Simulation summary

| Formula | Symmetry | Method | Result |
|---|---|---|---|
| WAl | Fd-3m | r²SCAN | Im ε_inter at ħω = 0.5 eV 68; Im ε_inter at ħω = 0.75 eV 53; Im ε_inter at ħω = 1 eV 41; Im ε_inter at ħω = 1.25 eV 30; Im ε_inter at ħω = 1.5 eV 28; Im ε_inter at ħω = 2 eV 28 |
| YTaCo4B4 | P4/mmm | r²SCAN | Im ε_inter at ħω = 0.5 eV 45; Im ε_inter at ħω = 0.75 eV 34; Im ε_inter at ħω = 1 eV 30; Im ε_inter at ħω = 1.25 eV 25; Im ε_inter at ħω = 1.5 eV 20; Im ε_inter at ħω = 2 eV 20 |
| Al2GaIr3 | P4/mmm | r²SCAN | Im ε_inter at ħω = 3 eV 12; Im ε_inter at ħω = 5 eV 7.9 |
| Ta5GaB2 | I4/mcm | r²SCAN | Im ε_inter at ħω = 0.5 eV 56; Im ε_inter at ħω = 0.75 eV 41; Im ε_inter at ħω = 1 eV 31; Im ε_inter at ħω = 1.25 eV 26; Im ε_inter at ħω = 1.5 eV 22; Im ε_inter at ħω = 2 eV 19 |
| Cu3Pt2Sr | P6/mmm | r²SCAN | Im ε_inter at ħω = 0.5 eV 21; Im ε_inter at ħω = 0.75 eV 53; Im ε_inter at ħω = 1 eV 28; Im ε_inter at ħω = 1.25 eV 19; Im ε_inter at ħω = 1.5 eV 17; Im ε_inter at ħω = 2 eV 13 |
| Ta5Ru6Al | Immm | r²SCAN | Im ε_inter at ħω = 0.5 eV 54; Im ε_inter at ħω = 0.75 eV 34; Im ε_inter at ħω = 1 eV 38; Im ε_inter at ħω = 1.25 eV 31; Im ε_inter at ħω = 1.5 eV 26; Im ε_inter at ħω = 2 eV 30 |
| TiCrC | P-62m | r²SCAN | Im ε_inter at ħω = 3 eV 20; Im ε_inter at ħω = 5 eV 11 |
| SnRh2Y | P63/mmc | r²SCAN | Im ε_inter at ħω = 3 eV 8.7; Im ε_inter at ħω = 5 eV 8.8 |
| Ga2PtTi | P4/mmm | r²SCAN | Im ε_inter at ħω = 3 eV 14; Im ε_inter at ħω = 5 eV 10 |
| In3ZrY2 | P4/mmm | r²SCAN | Im ε_inter at ħω = 0.5 eV 44; Im ε_inter at ħω = 0.75 eV 29; Im ε_inter at ħω = 1 eV 22; Im ε_inter at ħω = 1.25 eV 20; Im ε_inter at ħω = 1.5 eV 16; Im ε_inter at ħω = 2 eV 19 |
| Au5Li3 | Cmmm | r²SCAN | Im ε_inter at ħω = 3 eV 7.1; Im ε_inter at ħω = 5 eV 4.3 |
| Rh5PdSn3 | P63/mcm | r²SCAN | Im ε_inter at ħω = 3 eV 12; Im ε_inter at ħω = 5 eV 8.9 |